Calculated properties

Calculations on ordered Hf0.5Zr0.5GeO4 (Pm) with DFT-PBE yield an effective mass of electrons of 0.85 m_e.

With DFT-PBE, we obtain for the (010) surface plane of ordered NaAuTe0.5Se0.5 (Amm2) (7.0 Å film) a surface energy σ of 0.2 J/m².

Calculations on ordered Al0.75Ga0.25As0.5Sb0.5 (Pm) with SCAN (remark: doubtful: it includes the strain energy of another functional's geometry) yield a formation energy of -0.3 eV per atom.

Calculations on the (010) surface plane of TaNSe (P2_1/c) (5.7 Å film) with DFT-PBEsol yield an E_vac − E_CBM of 5.5 eV.

With PET-OMAD-S (machine-learned potential), we obtain for the (100) surface of NbTa (Cmmm) (6.5 Å film) a surface energy σ of 2.7 J/m².

Calculations on a neutral Sn-on-Ge antisite in SnGe (Pmma) (32-atom cell, Ge-rich) with DFT-r2SCAN yield an E_form of -0.2 eV.

With PBE+D3, we obtain for a neutral Se vacancy (next to 2 Bi and 1 Sb) in BiSbSeTe2 (P1) (30-atom cell, from the pure elements) (remark: doubtful: it includes the strain energy of another functional's geometry) an E_form of 1.5 eV.

With DFT-PBEsol, we obtain for a neutral O vacancy (next to 2 Ti) in Ca2Ti2MnO8 (C2/m) (26-atom cell) a net spin magnetization integrated over the cell of 7.936 Bohr magnetons.